r2SCAN on r2SCAN+rVV10 geometries gives a surface Ga atom (bonded to 5 O; 1.7 Å below the adsorbate-free surface's top heavy atom) beside reacted AlMe2Cl (split into CH3AlCl (on Ga and O) and CH3 (on Ga)) on adsorbate-free β-Ga2O3(010) (coverage 0.73 per nm²) (remark: the surface is metastable, as it has a lower form; other products may be lower) a Ga Bader charge (ground state) of 1.94 e and a Ga Bader charge (core-hole state, incl. hole charge) of 2.31 e.